Formula, System, Functional, Remark, Result
sapphire (aluminium oxide), "Si_Al–Zr_Al complex, charge-state-specific ground-state geometry", hybrid DFT (HSE06), not checked against measurements, lowest principal value of the elastic dipole (positive if it expands the crystal) (charge 0) 22.4 eV; middle principal value of the elastic dipole (positive if it expands the crystal) (charge 0) 29.6 eV; highest principal value of the elastic dipole (positive if it expands the crystal) (charge 0) 29.6 eV
ferroelectric orthorhombic hafnium dioxide, "C_O, at the O site with 4 Hf neighbors (average distance 2.18 Å), spin moment 0 μB in the +2 charge state and 1 μB in the +1 charge state, with the +2 charge state in a metastable structure", hybrid DFT (HSE06), such values missed their lab check, emission width at 0 K (electron capture at charge +2) 0.55 eV; emission width at 0 K (hole capture at charge +1) 0.53 eV
solid Mn(C11H25NPTe)2 (C11H25NPTe has SMILES CC(C)[N-]P(=[Te])(C(C)(C)C)C(C)(C)C), "molecular crystal in the P21/c structure, primitive cell of 4 formula units", rev-vdW-DF2, "this method missed its lab check on differences between like compounds; the crystal's bond lengths may be wrong, to judge by measurements; this functional's sublimation energies depend on the pseudopotentials", static sublimation energy (no vibrations) 153.4 kJ/mol; sublimation enthalpy at 298 K (estimated as the static energy minus 2RT) 148.4 kJ/mol; energy to separate the crystal into unrelaxed molecules 160.6 kJ/mol; energy change of a free molecule on relaxing from its shape in the crystal -7.2 kJ/mol
non-crystalline In-Zn oxide of metal composition In:Zn = 2:1, "H atom (neighbours Zn at 1.77 Å (which has 4 O), In at 2.02 Å (5 O), In at 2.14 Å (4 O); nearest O at 2.35 and 2.55 Å) at an O vacancy with one H 3.1 Å away (charge 0; as H on metal; the missing O was bonded to 3 In and 1 Zn; the metals nearest to the vacant site are In at 1.8 Å, In at 2.2 Å, In at 2.2 Å, In at 3.4 Å and In at 3.5 Å)", LAK on r2SCAN geometries, a learned potential made the glass; the structure isn't a minimum in HSE06; this form is never the stable one in HSE06, net s spin on the atom (in its PAW sphere) 0.027 electrons